Formula & Space group & Case & Method & Remark & Temperature of full disorder by a learned potential's cluster expansion [K] \\
\hline
Zr$_{3}$Nb$_{2}$Sn$_{3}$B & P6$_{3}$/mcm & pair: Nb Zr & PET-MAD, in a cluster expansion on structures that the potential relaxed and DFT didn't & or higher & 4000 \\